Sr2Mo2CP2 [C2/m]
functional: DFT-PBEsol
calculated energy gap: 0.00 eV